Computed values

At the DFT-HSE06 level, Nb2MoAl9 in Fmmm (remark: doubtful: the cell and its end members may not have kept one structure) shows a NbAl<sub>3</sub>–MoAl<sub>3</sub> mixing energy (I4/mmm endmembers as reference) of -7.118 meV/atom.
At the PET-OMat-S (machine-learned potential) level, NbMo<sub>2</sub>Al<sub>9</sub> in Fmmm, orthorhombic (remark: doubtful: the cell and its end members may not have kept one structure) shows a NbAl<sub>3</sub>–MoAl<sub>3</sub> mixing energy (I4/mmm endmembers as reference) of -7.500 meV/atom.